Calculated properties

According to r2SCAN meta-GGA, rhombohedral ordered Rb0.75Li0.25F (space group R-3c) has a density of 3.63 g/cm³, an energy above competing phases of 30 meV/atom and a cohesive energy of 3.83 eV/atom.
According to r2SCAN meta-GGA, rhombohedral SnSb (tin antimonide) (space group R-3m) has a density of 6.87 g/cm³, a cohesive energy of 2.85 eV/atom and a states at Fermi level of 0.466 per eV per atom. Experiment gives SnSb (B1, Fm-3m) a density of 6.94 g/cm³.
According to r2SCAN meta-GGA, Sr4Ta3VO12 (space group I41/a) has a density of 7.35 g/cm³, an energy above competing phases of 18 meV/atom and a cohesive energy of 6.69 eV/atom.
At the r2SCAN meta-GGA level, tetragonal Au2 Ba1 Sn1 Te4 (space group P-421c) shows a density of 6.82 g/cm³, an energy above competing phases of 36 meV/atom and a cohesive energy of 3.27 eV/atom.
At the r2SCAN meta-GGA level, SrAl2GeO6 (space group C2/m) shows a density of 4.20 g/cm³, an energy above competing phases of 50 meV/atom and a cohesive energy of 5.86 eV/atom.
At the r2SCAN meta-GGA level, orthorhombic Ga8 Ge1 (space group Fmmm) shows a density of 6.41 g/cm³, an energy above competing phases of 136 meV/atom, a cohesive energy of 2.82 eV/atom and a states at Fermi level of 0.39 per eV per atom.
At the r2SCAN meta-GGA level, Sc2InS4 (space group Fd-3m) shows a density of 3.49 g/cm³, an energy above competing phases of 59 meV/atom, a cohesive energy of 4.89 eV/atom and a states at Fermi level of 0.43 per eV per atom.
According to r2SCAN meta-GGA, orthorhombic Ge1 Pt1 S1 (space group Pca21) has a density of 9.70 g/cm³, an energy above competing phases of -213 meV/atom and a cohesive energy of 4.85 eV/atom.
According to r2SCAN meta-GGA, rhombohedral Cd1 K6 Pb6 Tl6 (space group R-3) has a density of 6.73 g/cm³, an energy above competing phases of 27 meV/atom and a cohesive energy of 2.08 eV/atom.
At the r²SCAN+rVV10 level, monoclinic Cd1 Sb2 (space group P21/c) shows a density of 5.60 g/cm³, an energy above competing phases of 31 meV/atom and a cohesive energy of 2.33 eV/atom.
According to r²SCAN+rVV10, orthorhombic Ag1 Cs1 Se1 (space group Cmcm) has a density of 5.07 g/cm³, an energy above competing phases of 5 meV/atom and a cohesive energy of 3.01 eV/atom.
According to r²SCAN+rVV10, orthorhombic Ga6 Li1 Si1 (space group Cmc21) has a density of 4.64 g/cm³, an energy above competing phases of 22 meV/atom and a cohesive energy of 3.18 eV/atom.
At the r2SCAN meta-GGA level, Bi2Te (space group P-3m1) shows a density of 8.33 g/cm³, an energy above competing phases of 5 meV/atom, a cohesive energy of 2.43 eV/atom and a states at Fermi level of 0.04 per eV per atom.
According to DFT (PBEsol), tetragonal Fe2 Si2 Th1 (space group I4/mmm) has a density of 8.72 g/cm³, an energy above competing phases of -86 meV/atom and a states at Fermi level of 0.65 per eV per atom.
According to r²SCAN+rVV10, monoclinic ordered FeTe1.5Se0.5 (space group Pm) has a density of 8.02 g/cm³ and a cohesive energy of 3.47 eV/atom.
At the r2SCAN meta-GGA level, cubic As1 Co7 (space group Fm-3m) shows a density of 9.02 g/cm³, an energy above competing phases of 143 meV/atom, a cohesive energy of 4.40 eV/atom and a states at Fermi level of 0.65 per eV per atom.
According to r2SCAN meta-GGA, rhombohedral ordered Ga0.2Al0.8N (space group R3m) has a density of 3.87 g/cm³, an energy above competing phases of 24 meV/atom and a cohesive energy of 5.53 eV/atom.
According to r2SCAN meta-GGA, cubic Os1 Pt1 W6 (space group Pm-3) has a density of 19.75 g/cm³, an energy above competing phases of 141 meV/atom, a cohesive energy of 7.64 eV/atom and a states at Fermi level of 0.76 per eV per atom.
According to r2SCAN meta-GGA, La15Al15HfSnO48 (space group R3) has a density of 6.64 g/cm³, an energy above competing phases of 33 meV/atom and a cohesive energy of 6.77 eV/atom.
According to r2SCAN meta-GGA, Zr8S (space group P63/mcm) has a density of 6.24 g/cm³, an energy above competing phases of 218 meV/atom, a cohesive energy of 5.59 eV/atom and a states at Fermi level of 0.95 per eV per atom.
According to r²SCAN+rVV10, tetragonal Be1 Cd1 S2 (space group I-42d) has a density of 4.09 g/cm³, an energy above competing phases of 29 meV/atom and a cohesive energy of 3.82 eV/atom.
At the r2SCAN meta-GGA level, Ta4CN (space group P-3m1) shows a density of 15.28 g/cm³, an energy above competing phases of 58 meV/atom, a cohesive energy of 8.19 eV/atom and a states at Fermi level of 0.38 per eV per atom.
According to r2SCAN meta-GGA, tetragonal As4 Ca1 Te1 Y4 (space group I4/m) has a density of 5.23 g/cm³, a cohesive energy of 5.00 eV/atom and a states at Fermi level of 0.02 per eV per atom.
At the r2SCAN meta-GGA level, tetragonal K1 Mn3 N1 (space group P4/mmm) shows a density of 4.45 g/cm³, an energy above competing phases of 737 meV/atom, a cohesive energy of 2.63 eV/atom and a states at Fermi level of 0.49 per eV per atom.
According to r2SCAN meta-GGA, orthorhombic ordered Hf0.5Zr0.5O2 (space group Cmmm) has a density of 7.26 g/cm³ and a cohesive energy of 7.62 eV/atom.
At the r2SCAN meta-GGA level, NdGd3Ge4O14 (space group R-3m) shows a density of 7.41 g/cm³ and an energy above competing phases of 26 meV/atom.
At the r2SCAN meta-GGA level, AgCuO2 (space group P21/c) shows a density of 7.30 g/cm³, an energy above competing phases of 25 meV/atom and a cohesive energy of 3.60 eV/atom.
According to r2SCAN meta-GGA, orthorhombic Ca3 P2 Pd1 (space group Pnma) has a density of 3.53 g/cm³, an energy above competing phases of 11 meV/atom and a cohesive energy of 4.06 eV/atom.
At the r²SCAN+rVV10 level, monoclinic Pt1 Se6 V2 (space group C2/m) shows a density of 7.01 g/cm³, an energy above competing phases of 89 meV/atom, a cohesive energy of 4.21 eV/atom and a states at Fermi level of 0.21 per eV per atom.
According to DFT (PBEsol), tetragonal As5 Ge3 Ta4 (space group P-42m) has a density of 10.86 g/cm³, an energy above competing phases of 59 meV/atom and a states at Fermi level of 0.28 per eV per atom.
According to r2SCAN meta-GGA, monoclinic ordered Bi2W0.5Mo0.5O6 (space group P21) has a density of 8.68 g/cm³, an energy above competing phases of 1 meV/atom and a cohesive energy of 4.95 eV/atom.
According to r2SCAN meta-GGA, cubic Hf1 Ni2 Zn1 (space group Fm-3m) has a density of 11.06 g/cm³, an energy above competing phases of 18 meV/atom, a cohesive energy of 4.70 eV/atom and a states at Fermi level of 0.58 per eV per atom.